Simulation summary

Experimentally, GaP (cubic, F-43m) has a formation enthalpy of -0.529 eV/atom. Within DFT-PBE, GaP (R-3m) is found to have a formation enthalpy of -0.29 eV/atom.

silver copper bromide (Ag2CuBr3) (P-3m1) was studied in AM05 (remark: doubtful: it includes the strain energy of another functional's geometry), where its formation enthalpy equals -0.19 eV/atom.

yttrium scandium nitride (YSc4N5) (R-3m) was studied in LAK (remark: doubtful: it includes the strain energy of another functional's geometry), where its formation enthalpy equals -2.01 eV/atom.

Ge7Sn (P3m1) was studied in DFT-PBE, where its formation enthalpy equals 0.04 eV/atom.

Within DFT-PBEsol, tetratantalum hafnium pentacarbide (C2/m) is found to have a formation enthalpy of -0.77 eV/atom.

In experiments on CoSi (P213), the formation enthalpy is -100 kJ/mol (298 K). cobalt monosilicide (Pnma) was studied in MACE-MPA-0 (machine-learned potential), where its formation enthalpy equals -0.52 eV/atom.

Fe3Co3S8 (R-3m) was studied in WC (remark: doubtful: it includes the strain energy of another functional's geometry), where its formation enthalpy equals -0.54 eV/atom.

sodium iron zinc fluoride (Na3Fe2ZnF9) (P4/mmm) was studied in PBE+U, where its formation enthalpy equals -2.69 eV/atom.

ZnSnO3 (R3m) was studied in SCAN (remark: doubtful: it includes the strain energy of another functional's geometry), where its formation enthalpy equals -1.58 eV/atom.

indium gallium magnesium oxide (InGaMgO4) (R3m) was studied in WC (remark: doubtful: it includes the strain energy of another functional's geometry), where its formation enthalpy equals -2.09 eV/atom.

Cd3SSe2 (Immm) was studied in DFT-PBEsol, where its formation enthalpy equals -0.49 eV/atom.

Within DFT-PBEsol, barium zirconium telluride (BaZrTe3) (P63/mmc) (remark: doubtful: it includes the strain energy of another functional's geometry) is found to have a formation enthalpy of -1.17 eV/atom.